Simulation summary

Calculations on MoPt2-type VPt2 (Immm) with GGA-PBEsol yield a transverse speed of sound in a polycrystal of 2.781 km/s and an elastic Debye temperature of 381.9 K. Calculations on rhombohedral ordered In$_{0.5}$Ga$_{0.5}$N (R$\bar{3}$m, rhombohedral) (under uniaxial strain of +3% in the [0001] direction) with GGA-PBEsol yield a transverse speed of sound in a polycrystal of 3.295 km/s and an elastic Debye temperature of 490.4 K. Calculations on cubic ordered Al$_{0.75}$In$_{0.25}$ (Pm$\bar{3}$m, cubic) with PET-OMAD-S (machine-learned potential) yield a transverse speed of sound in a polycrystal of 1.958 km/s and an elastic Debye temperature of 248.3 K. With GGA-PBEsol, we obtain for orthorhombic ordered Si$_{0.25}$Ge$_{0.75}$O$_{2}$ (Immm, orthorhombic) a transverse speed of sound in a polycrystal of 5.061 km/s and an elastic Debye temperature of 803.5 K. With GGA-PBEsol, we obtain for tetragonal ordered Sc$_{0.5}$Al$_{0.5}$N (P$\bar{4}$m2, tetragonal) (+1% isotropic strain within the (001) plane) a transverse speed of sound in a polycrystal of 4.197 km/s and an elastic Debye temperature of 606.8 K. Calculations on cubic CaMg$_{3}$O$_{4}$ (Pm$\bar{3}$m, cubic) with GGA-PBEsol yield a transverse speed of sound in a polycrystal of 5.545 km/s and an elastic Debye temperature of 828.8 K. Calculations on cubic ordered YSe$_{0.25}$S$_{0.75}$ (Pm$\bar{3}$m, cubic) with PET-OMAD-S (machine-learned potential) yield a transverse speed of sound in a polycrystal of 2.605 km/s and an elastic Debye temperature of 315.1 K. Calculations on tetragonal VAlN$_{2}$ (P$\bar{4}$m2, tetragonal) with GGA-PBEsol yield a transverse speed of sound in a polycrystal of 3.877 km/s and an elastic Debye temperature of 586.6 K. With DFT-LDA, we obtain for K2HCl (P4/mmm) a transverse speed of sound in a polycrystal of 2.529 km/s and an elastic Debye temperature of 283.2 K. With PET-OMAD-S (machine-learned potential), we obtain for L10 PdAu a transverse speed of sound in a polycrystal of 1.507 km/s and an elastic Debye temperature of 203.0 K. Calculations on wurtzite zinc sulfide (P6$_{3}$mc, hexagonal) (under uniaxial strain of +0.8% in the [0001] direction) with GGA-PBEsol yield a transverse speed of sound in a polycrystal of 2.846 km/s and an elastic Debye temperature of 353.6 K. Experimentally, unstrained ZnS (phase not stated) has a Debye temperature of 336 K. Experimentally, unstrained ZnS (sphalerite, F-43m) has a transverse speed of sound of 2.56 km/s (mean value for mineral). With PET-OMAD-S (machine-learned potential), we obtain for Rb3KI4 (Pm-3m) a transverse speed of sound in a polycrystal of 1.183 km/s and an elastic Debye temperature of 108.7 K. Calculations on trigonal NiRu$_{2}$Al$_{3}$ (P$\bar{3}$m1, trigonal) with PET-OMAD-S (machine-learned potential) yield a transverse speed of sound in a polycrystal of 3.839 km/s and an elastic Debye temperature of 545.5 K. With GGA-PBEsol, we obtain for CuAu-ordered Al$_{0.5}$Ga$_{0.5}$As a transverse speed of sound in a polycrystal of 3.020 km/s and an elastic Debye temperature of 352.2 K. Calculations on tetragonal ordered RbI$_{0.5}$Br$_{0.5}$ (P4/mmm, tetragonal) with PET-OMAD-S (machine-learned potential) yield a transverse speed of sound in a polycrystal of 1.298 km/s and an elastic Debye temperature of 121.6 K. Calculations on TiAgMoAl5 (P4/mmm) with GGA-PBEsol yield a transverse speed of sound in a polycrystal of 3.841 km/s and an elastic Debye temperature of 510.7 K. Calculations on trigonal ordered Ga$_{0.5}$Al$_{0.5}$P (P3m1, trigonal) (under uniaxial strain of -2% in the [0001] direction) with GGA-PBEsol yield a transverse speed of sound in a polycrystal of 3.795 km/s and an elastic Debye temperature of 463.2 K. With GGA-PBEsol, we obtain for rhombohedral zinc silicon nitride (R3m, rhombohedral) (-3% isotropic strain within the (0001) plane) a transverse speed of sound in a polycrystal of 4.381 km/s and an elastic Debye temperature of 677.5 K. With PET-OMAD-S (machine-learned potential), we obtain for cubic ordered Rb$_{0.25}$K$_{0.75}$Br (Pm$\bar{3}$m, cubic) a transverse speed of sound in a polycrystal of 1.599 km/s and an elastic Debye temperature of 159.8 K. With GGA-PBEsol, we obtain for orthorhombic ZrNi$_{2}$Si$_{2}$ (Fmmm, orthorhombic) a transverse speed of sound in a polycrystal of 3.681 km/s and an elastic Debye temperature of 514.6 K. Calculations on cubic ordered Ta$_{0.25}$Nb$_{0.75}$ (Fm$\bar{3}$m, cubic) with PET-OMAD-S (machine-learned potential) yield a transverse speed of sound in a polycrystal of 1.386 km/s and an elastic Debye temperature of 180.4 K. With GGA-PBEsol, we obtain for rhombohedral ZrTa$_{2}$B$_{6}$ (R$\bar{3}$m, rhombohedral) a transverse speed of sound in a polycrystal of 4.716 km/s and an elastic Debye temperature of 735.5 K. With GGA-PBEsol, we obtain for orthorhombic Hf$_{3}$GeO$_{8}$ (Immm, orthorhombic) a transverse speed of sound in a polycrystal of 3.469 km/s and an elastic Debye temperature of 509.0 K. Calculations on tetragonal ordered MgSe$_{0.5}$S$_{0.5}$ (P4/mmm, tetragonal) with GGA-PBEsol yield a transverse speed of sound in a polycrystal of 3.733 km/s and an elastic Debye temperature of 462.4 K. With PET-OMAD-S (machine-learned potential), we obtain for orthorhombic HfScB$_{4}$ (Pmmm, orthorhombic) a transverse speed of sound in a polycrystal of 5.148 km/s and an elastic Debye temperature of 786.0 K. With GGA-PBE, we obtain for tetragonal SnPbTe$_{2}$ (P4/mmm, tetragonal) a transverse speed of sound in a polycrystal of 1.907 km/s and an elastic Debye temperature of 194.1 K. In the lab, Pb0.50Sn0.50Te (alloy, NaCl structure, Fm-3m) shows a Debye temperature of 181.7 K (from elastic constants, from room-temperature elastic constants). Calculations on InGaP2 (P3m1) (+3.6% uniaxial strain along [0001]) with GGA-PBEsol yield a transverse speed of sound in a polycrystal of 2.983 km/s and an elastic Debye temperature of 345.9 K. Calculations on alpha-magnesium hydride (under uniaxial strain of -0.5% in the [110] direction) with GGA-PBEsol yield a transverse speed of sound in a polycrystal of 4.737 km/s and an elastic Debye temperature of 726.5 K. Calculations on orthorhombic TaW$_{2}$Mo (Pmmm, orthorhombic) with GGA-PBEsol yield a transverse speed of sound in a polycrystal of 2.771 km/s and an elastic Debye temperature of 365.9 K. With PET-OMAD-S (machine-learned potential), we obtain for cubic Pt$_{3}$Au (Pm$\bar{3}$m, cubic) a transverse speed of sound in a polycrystal of 1.381 km/s and an elastic Debye temperature of 187.3 K. With PET-OMAD-S (machine-learned potential), we obtain for monoclinic ordered TaAs$_{0.75}$P$_{0.25}$ (C2, monoclinic) a transverse speed of sound in a polycrystal of 2.793 km/s and an elastic Debye temperature of 362.7 K. Calculations on rhombohedral Ta$_{2}$VB$_{6}$ (R$\bar{3}$m, rhombohedral) with PET-OMAD-S (machine-learned potential) yield a transverse speed of sound in a polycrystal of 4.524 km/s and an elastic Debye temperature of 722.9 K.